DFT results

monoclinic CrPd6Au3 (space group P21/m) by r²SCAN => sizes of spin moments (with spin-orbit coupling, Cr) 3.30 μB
tetragonal VMoPt4 (space group P4/mmm) by r²SCAN => sizes of spin moments (with spin-orbit coupling, V) 1.29 μB
KPu(AsO4)2 (space group C2/m) by r²SCAN => sizes of spin moments (with spin-orbit coupling, Pu) 2.60 μB, net spin moment (with spin-orbit coupling) 2.85 μB per formula unit
monoclinic FeCo3Pt (space group P21/m) by r²SCAN => sizes of spin moments (with spin-orbit coupling, Fe) 3.08 μB, sizes of spin moments (with spin-orbit coupling, Co) 1.98 μB, sizes of spin moments (with spin-orbit coupling, Pt) 0.37 μB, net spin moment (with spin-orbit coupling) 8.92 μB per formula unit
tetragonal GdPt2InSi (space group P4/nmm) by r²SCAN => sizes of spin moments (with spin-orbit coupling, Gd) 7.07 μB
tetragonal Zr5TaZn4 (space group P4/mmm) by r²SCAN => sizes of spin moments (with spin-orbit coupling, Ta) 0.34 μB
monoclinic Rb2KGdI6 (space group C2) by r²SCAN+rVV10 => sizes of spin moments (with spin-orbit coupling, Gd) 6.98 μB, net spin moment (with spin-orbit coupling) 6.98 μB per formula unit
monoclinic MnSb2S4 (space group C2/m) by r²SCAN+rVV10 => sizes of spin moments (with spin-orbit coupling, Mn) 4.29 μB
monoclinic UAt4 (space group C2/m) by r²SCAN+rVV10 => sizes of spin moments (with spin-orbit coupling, U) 2.08 μB
triclinic CoSb3(PO4)6 (space group P1) by r²SCAN+U => sizes of spin moments (with spin-orbit coupling, Co) 3.13 μB, net spin moment (with spin-orbit coupling) 4.00 μB per formula unit
monoclinic Na2CeSnSe4 (space group P2/m) by r²SCAN+rVV10 => sizes of spin moments (with spin-orbit coupling, Ce) 0.78 μB, net spin moment (with spin-orbit coupling) 0.78 μB per formula unit
cubic HfCoSn (space group F-43m) by r²SCAN => sizes of spin moments (with spin-orbit coupling, Co) 1.00 μB
MnTa2(P2O7)3 (space group P21/c) by r²SCAN+U => sizes of spin moments (with spin-orbit coupling, Mn) 4.25 μB, net spin moment (with spin-orbit coupling) 5.00 μB per formula unit
monoclinic Na4CrSbO6 (space group C2) by r²SCAN+U => sizes of spin moments (with spin-orbit coupling, Cr) 2.49 μB
monoclinic LaCe3Th2P6 (space group C2/m) by r²SCAN+rVV10 => sizes of spin moments (with spin-orbit coupling, Ce) 0.88 μB
monoclinic Ce4N2Te3 (space group C2/m) by r²SCAN+rVV10 => sizes of spin moments (with spin-orbit coupling, Ce) 0.85 μB